Computed values

Formula, System, Theory, Remark, Result
a bilayer of ZrSSe (S-Zr-Se from the bottom) on ZrSe2 in AbC BaC stacking, "sites lettered from the bottom, anions in capitals, strained to a common lattice", rev-vdW-DF2 with spin-orbit coupling, not checked against measurements, "VBM at Γ relative to the vacuum level above -5.599 eV; layer-resolved VBM weight (layer 1, numbered bottom to top) 99 %; layer-resolved VBM weight (layer 2, numbered bottom to top) 1 %; energy of the conduction band bottom at M with the top-side vacuum level set to zero -5.443 eV; layer 1 contribution to the CBM (layers counted from the bottom) 99 %; layer 2 contribution to the CBM (layers counted from the bottom) 1 %"
"an SnS-type monolayer of PbSnSe2 (Sn and Se above, Pb and Se below)", relaxed from a polar start, DFT (r2SCAN), not checked against measurements, VBM relative to the vacuum level above -4.812 eV; CB edge position vs. top vacuum level -3.384 eV
an α-In2Se3-type monolayer of GaInS3 (S-Ga-S-In-S from the bottom), "relaxed from a polar start, fourfold metal below and sixfold above", HSE06 on r2SCAN+rVV10 geometries, not checked against measurements, VBM at Γ relative to the vacuum level above -7.550 eV; zone-center conduction-band minimum (CBM) measured from the upper-surface vacuum level -5.701 eV
a bilayer of PtSSe (S-Pt-Se from the bottom) on PtSe2 in AbC AcB stacking, "sites lettered from the bottom, anions in capitals, strained to a common lattice", r2SCAN+rVV10, not checked against measurements, "VBM energy at 0.24 of the way from Γ to K, with the vacuum level above the slab set to zero -5.045 eV; layer-resolved VBM weight (layer 1, numbered bottom to top) 65 %; layer-resolved VBM weight (layer 2, numbered bottom to top) 35 %; E_CBM − E_vac(top) at 0.50 of the way from Γ to M -4.258 eV; layer 1 contribution to the CBM (layers counted from the bottom) 23 %; layer 2 contribution to the CBM (layers counted from the bottom) 77 %"
monolayer boron phosphide on a polar monolayer of CuInP2Se6, "2×2 on 1×1 cells, the polar layer strained to fit, the polar layer's dipole away from boron phosphide, which lies on its side without the Cu", r2SCAN+rVV10, not checked against measurements, "minus the ionisation energy measured to the vacuum above, at K in the supercell's folded Brillouin zone -5.327 eV; layer-resolved VBM weight (layer 1, numbered bottom to top) 5 %; layer-resolved VBM weight (layer 2, numbered bottom to top) 95 %; CBM energy vs. upper vacuum level (supercell Γ point) -4.482 eV; layer 1 contribution to the CBM (layers counted from the bottom) 98 %; layer 2 contribution to the CBM (layers counted from the bottom) 2 %"
a bilayer of GaSe-type Ga2SSe (S-Ga-Ga-Se from the bottom) in AbbA BccB stacking, "sites lettered from the bottom, anions in capitals", rev-vdW-DF2 with spin-orbit coupling, not checked against measurements, "VBM energy at 0.17 of the way from Γ to K, with the vacuum level above the slab set to zero -5.623 eV; layer-resolved VBM weight (layer 1, numbered bottom to top) 65 %; layer-resolved VBM weight (layer 2, numbered bottom to top) 35 %; zone-center conduction-band minimum (CBM) measured from the upper-surface vacuum level -4.056 eV; layer 1 contribution to the CBM (layers counted from the bottom) 24 %; layer 2 contribution to the CBM (layers counted from the bottom) 76 %"
bilayer of H-MoSTe (S-Mo-Te from the bottom) in AbA BcB stacking, "stacking listed bottom to top, anions in uppercase", optB86b-vdW, "not checked against measurements; rough, as the gap is nearly or fully closed", VBM relative to the vacuum level above -3.517 eV; CB edge position vs. top vacuum level -3.476 eV
bilayer of GaSe-type In2SeTe (Se-In-In-Te from the bottom) in AbbA CbbC stacking, "stacking listed bottom to top, anions in uppercase", HSE06 on r2SCAN+rVV10 geometries, not checked against measurements, "VBM energy at 0.15 of the way from Γ to K, with the vacuum level above the slab set to zero -5.524 eV; layer-resolved VBM weight (layer 1, numbered bottom to top) 61 %; layer-resolved VBM weight (layer 2, numbered bottom to top) 39 %; zone-center conduction-band minimum (CBM) measured from the upper-surface vacuum level -4.025 eV; layer 1 contribution to the CBM (layers counted from the bottom) 34 %; layer 2 contribution to the CBM (layers counted from the bottom) 66 %"
a parallel bilayer of MgCl2 on GaS in AbbA CaB stacking, "sites lettered from the bottom, anions in capitals, strained to a common lattice", HSE06 on r2SCAN+rVV10 geometries, not checked against measurements, "VBM energy at 0.25 of the way from Γ to K, with the vacuum level above the slab set to zero -6.684 eV; layer-resolved VBM weight (layer 1, numbered bottom to top) 98 %; layer-resolved VBM weight (layer 2, numbered bottom to top) 2 %; energy of the conduction band bottom at M with the top-side vacuum level set to zero -3.485 eV; layer 1 contribution to the CBM (layers counted from the bottom) 100 %; layer 2 contribution to the CBM (layers counted from the bottom) 0.00 %"
bilayer of GaSe-type GaInS2 (S-In-Ga-S from the bottom) on SnSe2 in AbC AccA stacking, "stacking written from the bottom layer up, anion sites capitalized, lattice mismatch fully accommodated by strain", HSE06 on r2SCAN+rVV10 geometries, not checked against measurements, "valence band edge position EV relative to E_vac above the slab (at 0.22 of the path from Γ to M) -6.042 eV; layer-resolved VBM weight (layer 1, numbered bottom to top) 100 %; layer-resolved VBM weight (layer 2, numbered bottom to top) 0.00 %; energy of the conduction band bottom at M with the top-side vacuum level set to zero -4.640 eV; layer 1 contribution to the CBM (layers counted from the bottom) 97 %; layer 2 contribution to the CBM (layers counted from the bottom) 3 %"
an NbOI2-type monolayer of ZrOF2, relaxed from a polar start, PBEsol with spin-orbit coupling, not checked against measurements; it has no polar well, VBM at Γ relative to the vacuum level above -6.882 eV; zone-center conduction-band minimum (CBM) measured from the upper-surface vacuum level -3.440 eV
bilayer of H-MoSeTe (Te-Mo-Se from the bottom) on H-MoSeTe (Se-Mo-Te from the bottom) in AbA BcB stacking, "stacking listed bottom to top, anions in uppercase", DFT (LDA), not checked against measurements, VBM relative to the vacuum level above -5.760 eV; CB edge position vs. top vacuum level -4.585 eV
a bilayer of GaSe-type In2SSe (Se-In-In-S from the bottom) on GaSe-type In2SSe (S-In-In-Se from the bottom) in AbbA BaaB stacking, "sites lettered from the bottom, anions in capitals", rev-vdW-DF2 with spin-orbit coupling, not checked against measurements, "VBM energy at 0.22 of the way from Γ to K, with the vacuum level above the slab set to zero -6.164 eV; layer-resolved VBM weight (layer 1, numbered bottom to top) 50 %; layer-resolved VBM weight (layer 2, numbered bottom to top) 50 %; zone-center conduction-band minimum (CBM) measured from the upper-surface vacuum level -5.103 eV; layer 1 contribution to the CBM (layers counted from the bottom) 50 %; layer 2 contribution to the CBM (layers counted from the bottom) 50 %"
"MoSe2, 5 layers, stacking sequence AbA/BcB/CaC/AbA/CaC", "stacking listed bottom to top, anions in uppercase", DFT (LDA), not checked against measurements, VBM relative to the vacuum level above -5.157 eV; CB edge position vs. top vacuum level -4.381 eV
antiparallel bilayer of boron phosphide in Ab Ba stacking, "stacking listed bottom to top, anions in uppercase", HSE06 on r2SCAN+rVV10 geometries, not checked against measurements, "valence band maximum relative to the vacuum above (at 0.88 of the way from M to K) -5.434 eV; layer-resolved VBM weight (layer 1, numbered bottom to top) 50 %; layer-resolved VBM weight (layer 2, numbered bottom to top) 50 %; conduction band minimum relative to the vacuum above (at 0.88 of the way from M to K) -4.116 eV; layer 1 contribution to the CBM (layers counted from the bottom) 50 %; layer 2 contribution to the CBM (layers counted from the bottom) 50 %"
"2D PbSe (monolayer, SnS prototype)", energy-minimized from a polar starting model, HSE06 on r2SCAN+rVV10 geometries, not checked against measurements; it has no polar well, "valence band maximum relative to the vacuum above, at 0.83 of the way from Γ to X -4.735 eV; conduction band minimum at 0.89 of the way along Γ–Y relative to the top vacuum level -2.876 eV"
"MoSSe/MoSSe bilayer (AbA BcB, bottom layer Se-Mo-S, top layer S-Mo-Se, both read upward)", "under a normal load of 4 GPa, stacking sequence read from the bottom, uppercase = anion", optB86b-vdW, not checked against measurements, VBM relative to the vacuum level above -4.567 eV; CB edge position vs. top vacuum level -3.954 eV
"6-layer WS2 slab with layer sequence AbA, CaC, BcB, CaC, AbA, BcB, listed from the bottom", "stacking listed bottom to top, anions in uppercase", HSE06 on r2SCAN+rVV10 geometries, not checked against measurements, "VBM at Γ relative to the vacuum level above -5.595 eV; layer-resolved VBM weight (layer 1, numbered bottom to top) 2 %; layer-resolved VBM weight (layer 2, numbered bottom to top) 9 %; layer-resolved VBM weight (layer 3, numbered bottom to top) 17 %; layer-resolved VBM weight (layer 4, numbered bottom to top) 30 %; layer-resolved VBM weight (layer 5, numbered bottom to top) 32 %"
bilayer ZnBr2 with CdI2-type layers stacked antiparallel in AbC AcB order, "stacking listed bottom to top, anions in uppercase", rev-vdW-DF2 with spin-orbit coupling, not checked against measurements, "VBM at Γ relative to the vacuum level above -6.973 eV; layer-resolved VBM weight (layer 1, numbered bottom to top) 57 %; layer-resolved VBM weight (layer 2, numbered bottom to top) 43 %; zone-center conduction-band minimum (CBM) measured from the upper-surface vacuum level -3.884 eV; layer 1 contribution to the CBM (layers counted from the bottom) 50 %; layer 2 contribution to the CBM (layers counted from the bottom) 50 %"
bilayer of GaSe-type GaInSe2 (Se-In-Ga-Se from the bottom) on ZrSe2 in AbC BaaB stacking, "stacking written from the bottom layer up, anion sites capitalized, lattice mismatch fully accommodated by strain", rev-vdW-DF2 with spin-orbit coupling, not checked against measurements, "VBM at Γ relative to the vacuum level above -5.520 eV; layer-resolved VBM weight (layer 1, numbered bottom to top) 92 %; layer-resolved VBM weight (layer 2, numbered bottom to top) 8 %; energy of the conduction band bottom at M with the top-side vacuum level set to zero -5.091 eV; layer 1 contribution to the CBM (layers counted from the bottom) 99 %; layer 2 contribution to the CBM (layers counted from the bottom) 1 %"
bilayer of GaSe-type GaInTe2 (Te-Ga-In-Te from the bottom) on GaSe-type GaInTe2 (Te-In-Ga-Te from the bottom) in AbbA BccB stacking, "stacking listed bottom to top, anions in uppercase", rev-vdW-DF2 with spin-orbit coupling, not checked against measurements, "VBM energy at 0.12 of the way from Γ to K, with the vacuum level above the slab set to zero -5.102 eV; layer-resolved VBM weight (layer 1, numbered bottom to top) 42 %; layer-resolved VBM weight (layer 2, numbered bottom to top) 58 %; zone-center conduction-band minimum (CBM) measured from the upper-surface vacuum level -4.423 eV; layer 1 contribution to the CBM (layers counted from the bottom) 48 %; layer 2 contribution to the CBM (layers counted from the bottom) 52 %"
bilayer of ZrSSe (S-Zr-Se from the bottom) on ZrS2 in AbC BaC stacking, "stacking written from the bottom layer up, anion sites capitalized, lattice mismatch fully accommodated by strain", optB86b-vdW, not checked against measurements, VBM relative to the vacuum level above -5.906 eV; CB edge position vs. top vacuum level -5.461 eV
6-layer WSe2 in AbA BcB AbA CaC AbA BcB stacking, "stacking listed bottom to top, anions in uppercase", optB86b-vdW, not checked against measurements, VBM relative to the vacuum level above -5.086 eV; CB edge position vs. top vacuum level -4.033 eV
bilayer of α-In2Se3-type Al2Te3 (fourfold side down) in AbBcA BcCaB stacking, "stacking listed bottom to top, anions in uppercase", optB86b-vdW, "not checked against measurements; rough, as the gap is nearly or fully closed", VBM relative to the vacuum level above -5.667 eV; CB edge position vs. top vacuum level -5.633 eV
"GaInSe2Te in a single α-In2Se3-type layer with bottom-up stacking Se, Ga, Te, In, Se", "reversed form, fourfold metal above, in the cell of the polar form with fourfold metal below", DFT (r2SCAN), not checked against measurements, VBM relative to the vacuum level above -4.791 eV; CB edge position vs. top vacuum level -4.331 eV
a parallel bilayer of Bi2Se3 in AbCaB AbCaB stacking, "sites lettered from the bottom, anions in capitals", r2SCAN+rVV10, not checked against measurements, "VBM energy at 0.08 of the way from Γ to K, with the vacuum level above the slab set to zero -5.938 eV; layer-resolved VBM weight (layer 1, numbered bottom to top) 50 %; layer-resolved VBM weight (layer 2, numbered bottom to top) 50 %; zone-center conduction-band minimum (CBM) measured from the upper-surface vacuum level -5.006 eV; layer 1 contribution to the CBM (layers counted from the bottom) 50 %; layer 2 contribution to the CBM (layers counted from the bottom) 50 %"
"2D HfOI2 (monolayer, NbOI2 prototype)", energy-minimized from a polar starting model, HSE06 on r2SCAN+rVV10 geometries, not checked against measurements; it has no polar well, VBM at Γ relative to the vacuum level above -6.262 eV; zone-center conduction-band minimum (CBM) measured from the upper-surface vacuum level -4.116 eV
6-layer stack of BN in Ab Ca Ab Bc Ca Ab stacking, "stacking listed bottom to top, anions in uppercase", HSE06 on r2SCAN+rVV10 geometries, not checked against measurements, "VBM energy at 0.95 of the way from Γ to K, with the vacuum level above the slab set to zero -6.201 eV; layer-resolved VBM weight (layer 1, numbered bottom to top) 16 %; layer-resolved VBM weight (layer 2, numbered bottom to top) 76 %; layer-resolved VBM weight (layer 3, numbered bottom to top) 8 %; layer-resolved VBM weight (layer 4, numbered bottom to top) 0.00 %; layer-resolved VBM weight (layer 5, numbered bottom to top) 0.00 %"
bilayer of SnSSe (S-Sn-Se from the bottom) on SnSSe (Se-Sn-S from the bottom) in AcB AcB stacking, "stacking listed bottom to top, anions in uppercase", DFT (LDA), not checked against measurements, VBM relative to the vacuum level above -6.136 eV; CB edge position vs. top vacuum level -5.350 eV
bilayer of BiTeCl (Cl-Bi-Te from the bottom) on BiTeCl (Te-Bi-Cl from the bottom) in AbC BcA stacking, "stacking listed bottom to top, anions in uppercase", DFT (LDA), not checked against measurements, VBM relative to the vacuum level above -5.984 eV; CB edge position vs. top vacuum level -4.289 eV
bilayer of α-In2Se3-type In2Te3 (fourfold side up) on α-In2Se3-type In2Te3 (fourfold side down) in AbBcA CaBbC stacking, "stacking listed bottom to top, anions in uppercase", DFT (LDA), "not checked against measurements; a layer's own planes slip at some shifts, so it may keep its form only by symmetry", VBM relative to the vacuum level above -4.621 eV; CB edge position vs. top vacuum level -4.298 eV
a bilayer of WSiGeN4 (N-Ge-N-W-N-Si-N from the bottom) on WSiGeN4 (N-Si-N-W-N-Ge-N from the bottom) in AbBcBbA BcCaCcB stacking, "sites lettered from the bottom, anions in capitals", DFT (LDA), not checked against measurements, VBM relative to the vacuum level above -5.011 eV; CB edge position vs. top vacuum level -3.541 eV